First-principles data

rutile TiO₂, vacant titanium site, charge -1, spin 1/2, about C1 symmetry, nucleus: Ti with 6 O at 1.80 to 2.24 Å, 2.24 Å from the atom with the most spin by DD-PBE0 on HSE06 geometries (remark: this charge is never the stable one; the state is in doubt) → isotropic ⁴⁷Ti hyperfine coupling a 0.41 MHz, axial ⁴⁷Ti hyperfine coupling b (A∥ = a + 2b) -0.46 MHz, quadrupole coupling eQVzz/h of ⁴⁷Ti -38.9 MHz, net spin on the atom (in its Voronoi cell) 0.001 electrons